DFT results

Within DFT-HSE06, the (11-20) surface of CaIrGaAl (R3m) (12.8 Å film) (remark: doubtful: it includes the strain energy of another functional's geometry) is found to have a surface energy per unit area of 1.3 J m⁻².

The (001) face of MgLa₂ (#63) (14.3 Å thick) was studied in PBEsol+D3(BJ) (remark: doubtful: it includes the strain energy of another functional's geometry), where its surface energy per unit area equals 1.1 J m⁻².

Within r2SCAN+SOC, the (100) face of Np₂Pt₂In (#127) (7.6 Å thick) (remark: doubtful: it includes the strain energy of another functional's geometry) is found to have a surface energy per unit area of 1.4 J m⁻².

The (100) face of Nb₆NiCu (#139) (11.6 Å thick) was studied in HISS (remark: doubtful: it includes the strain energy of another functional's geometry), where its surface energy per unit area equals 2.4 J m⁻².